{"formula": "L12 Ni3Ge", "sg": "Pm-3m", "xc": "r2SCAN", "density [g/cm³]": 9.37, "energy above competing phases [meV/atom]": -37, "cohesive energy [eV/atom]": 4.70, "states at Fermi level [per eV per atom]": 0.53}
{"formula": "MnFe2Co3", "sg": "P4/mmm", "xc": "r2SCAN", "density [g/cm³]": 8.27, "energy above competing phases [meV/atom]": 2, "cohesive energy [eV/atom]": 4.67, "states at Fermi level [per eV per atom]": 0.14}
{"formula": "Y2CoSn6", "sg": "Cmmm", "xc": "r2SCAN", "density [g/cm³]": 7.25, "energy above competing phases [meV/atom]": 15, "cohesive energy [eV/atom]": 4.03, "states at Fermi level [per eV per atom]": 0.40}
{"formula": "Hf2N", "sg": "Pnnm", "case": "spin polarisation off", "xc": "r2SCAN", "density [g/cm³]": 13.44, "cohesive energy [eV/atom]": 7.26, "states at Fermi level [per eV per atom]": 0.377}
{"formula": "Co2Ni3", "sg": "I4/mmm", "xc": "r2SCAN", "density [g/cm³]": 9.17, "energy above competing phases [meV/atom]": 8, "states at Fermi level [per eV per atom]": 0.73, "expt.": "Co0.4Ni0.6 (alloy, Fm-3m): density = 9 g/cm³ (film, electrodeposited)"}
{"formula": "Cu2VO3(AsO4)", "sg": "Cm", "xc": "r2SCAN+U", "density [g/cm³]": 4.44, "energy above competing phases [meV/atom]": 9}
{"formula": "HfGe2", "sg": "Cmcm", "xc": "r2SCAN", "density [g/cm³]": 10.08, "energy above competing phases [meV/atom]": -22, "cohesive energy [eV/atom]": 5.21, "states at Fermi level [per eV per atom]": 0.26}
{"formula": "SrZnOSe", "sg": "P63mc", "xc": "r2SCAN", "density [g/cm³]": 4.98, "energy above competing phases [meV/atom]": -3, "cohesive energy [eV/atom]": 4.16}
{"formula": "Ca4NdO(BO3)3", "sg": "Cm", "xc": "r2SCAN+rVV10", "density [g/cm³]": 3.64, "energy above competing phases [meV/atom]": 5}
{"formula": "Cu2ZnSnSe4", "sg": "I-42m", "xc": "r2SCAN", "density [g/cm³]": 5.63, "energy above competing phases [meV/atom]": 9, "cohesive energy [eV/atom]": 3.30, "states at Fermi level [per eV per atom]": 0.00, "expt.": "density = 5.67 g/cm³ (stannite, 298 K)"}
{"formula": "Ge3Si13", "sg": "P1", "xc": "r2SCAN", "density [g/cm³]": 2.94, "energy above competing phases [meV/atom]": 5, "cohesive energy [eV/atom]": 4.52}
{"formula": "Cs2Zn3SnP4", "sg": "Cm", "xc": "r2SCAN+rVV10", "density [g/cm³]": 4.69, "energy above competing phases [meV/atom]": 14, "cohesive energy [eV/atom]": 2.86}
{"formula": "InSnO3", "sg": "P-31m", "xc": "r2SCAN", "density [g/cm³]": 5.45, "energy above competing phases [meV/atom]": 175, "cohesive energy [eV/atom]": 4.40}
{"formula": "SrRh6B4", "sg": "P6/mmm", "xc": "r2SCAN", "density [g/cm³]": 8.03, "energy above competing phases [meV/atom]": 57, "cohesive energy [eV/atom]": 5.83, "states at Fermi level [per eV per atom]": 0.28}
{"formula": "Ta3In", "sg": "P4/mmm", "xc": "optB86b-vdW", "density [g/cm³]": 14.67, "energy above competing phases [meV/atom]": 42, "states at Fermi level [per eV per atom]": 0.53}
{"formula": "Ca2ZnGa7", "sg": "C2", "xc": "r2SCAN", "density [g/cm³]": 5.41, "energy above competing phases [meV/atom]": -1, "cohesive energy [eV/atom]": 2.98, "states at Fermi level [per eV per atom]": 0.17}